Computed values

- cubic NTi3Zr (Pm-3m): r²SCAN Raman scattering efficiency of the most intense mode 0 ×10⁻⁹ per cm per sr, sum of the scattering efficiencies of all Raman lines 0 ×10⁻⁹ per cm per sr
- monoclinic HfSeTe (C2/m): r²SCAN+rVV10 rms atomic displacement of hafnium per Cartesian direction at 298 K 0.099 Å, rms atomic displacement of tellurium per Cartesian direction at 298 K 0.095 Å, rms atomic displacement of selenium per Cartesian direction at 298 K 0.094 Å
- orthorhombic O10P2Ti2Zn (Fdd2): r²SCAN average second-order on-site IFC of Zn atoms 135 N/m, average second-order on-site IFC of Ti atoms 458 N/m, average second-order on-site IFC of P atoms 979 N/m, average second-order on-site IFC of O atoms 326 N/m
- triclinic MoO6SiV2 (P1): r²SCAN+U average second-order on-site IFC of V atoms 287 N/m, average second-order on-site IFC of Mo atoms 336 N/m, average second-order on-site IFC of Si atoms 404 N/m, average second-order on-site IFC of O atoms 257 N/m
- orthorhombic C12H12GdNaO12 (C2221): HSE06 electronic part of the relative permittivity (εel) 2.53, optical index n 1.59, optical anisotropy Δn 0.182, reflectance in the transparent region below the gap 0.052, electronic polarizability 31.1 Å³ per formula unit
- triclinic B2In2MgO6 (P-1), at 600 K: r²SCAN frequency below which phonons contribute 50% of κL 62 1/cm, frequency below which phonons contribute 90% of κL 232 1/cm
- orthorhombic CdCsHoTe3 (Cmcm): r²SCAN+rVV10 Cs rms displacement from equilibrium along a, ⟨u_a²⟩^(1/2), at 298 K 0.149 Å, root mean square displacement (RMSD) of Cs along the crystallographic b axis at 298 K 0.144 Å, u_rms,∥c(Cs, 298 K) 0.183 Å, Ho rms displacement from equilibrium along a, ⟨u_a²⟩^(1/2), at 298 K 0.103 Å, root mean square displacement (RMSD) of Ho along the crystallographic b axis at 298 K 0.133 Å, u_rms,∥c(Ho, 298 K) 0.106 Å
- ZrZn2Ge2 (Cmcm): r²SCAN bulk resistivity at room temperature 35 uOhm cm
- cubic LiSbZn, electron transport: r²SCAN+SOC (remark: The undoped crystal's own electrons and holes change the coefficient by 10 μV/K or more up to 10¹⁸ per cm³ at 900 K, and the second set's often at heavier doping and lower temperature too. Those values hang on the gap, and on giving electrons and holes the same relaxation time. r2SCAN usually makes a gap too narrow. HSE06 gives these bands a gap of 1.17 eV) maximum power factor divided by relaxation time at 300 K with a Seebeck coefficient magnitude of at least 100 μV/K 32 ×10¹⁰ W/(m K² s)
- monoclinic O17P6Sr2 (P21): r²SCAN powder d_eff 0.18 pm/V, largest second-harmonic generation d coefficient for all-parallel polarisations 0.29 pm/V, nonlinear optical Miller delta δM 0.053 pm/V
- monoclinic FH3KO3P (P21/c), hole transport: HSE06+SOC (remark: The holes are so heavy that they may hop rather than move in bands, which the calculation assumes) maximum power factor divided by relaxation time at 300 K 3.1 ×10¹⁰ W/(m K² s), maximum power factor divided by relaxation time at 600 K 2.0 ×10¹⁰ W/(m K² s), maximum power factor divided by relaxation time at 900 K 1.7 ×10¹⁰ W/(m K² s)
- monoclinic BaCr4S7 (P21/c), at 300 K: r²SCAN frequency at 50% cumulative lattice thermal conductivity for 100 nm grains 84 1/cm, frequency at 90% cumulative lattice thermal conductivity for 100 nm grains 206 1/cm